According to r²SCAN+D3(BJ), O2SrTeZr in P4/mmm, no. 123 has an electron effective mass m* of 0.39 m_0.
At the PBEsol level, In2SSe in Pmn2_1, no. 31 shows an electron effective mass m* of 0.19 m_0.
At the PBE level, NbO6ScSn2 in Amm2, no. 38 shows an electron effective mass m* of 0.42 m_0.
According to PBE, Al3O6Sc in Cm, no. 8 (remark: doubtful) has an electron effective mass m* of 1.68 m_0.